{"formula": "fcc Cu(210) with a flat, clean surface", "case": "primitive surface cell", "xc": "DFT-r2SCAN", "percentage change in the first interlayer spacing on relaxation [%]": -15.5}